formula, space group, functional, result
Sr2IrGe, Amm2, r²SCAN, enthalpy of formation -0.54 eV/atom
Ta₃WSe₂S₆, Imm2, r2SCAN+rVV10, electric field gradient (EFG) Vzz at tungsten nuclei -15.8 ×10²¹ V/m²; EFG asymmetry parameter η at the W site 0.18; electric field gradient (EFG) Vzz at selenium nuclei -4.87 ×10²¹ V/m²; EFG asymmetry parameter η at the Se site 0.38
CaLa2Co2, Cmmm, r²SCAN, La 5d electron count per atom (filled states) 2.4; centroid of the occupied La 5d PDOS (EF = 0) -1.58 eV; La 4f electron count per atom (filled states) 0.2; centroid of the occupied La 4f PDOS (EF = 0) -1.33 eV; Co 3d electron count per atom (filled states) 7.8; centroid of the occupied Co 3d PDOS (EF = 0) -2.14 eV
LiCrAmF₆, P2₁/c, r2SCAN+U, hull distance 53 meV atom⁻¹; ρ 5.87 g/cm³; energy of formation including the spin-orbit interaction -3.356 eV/atom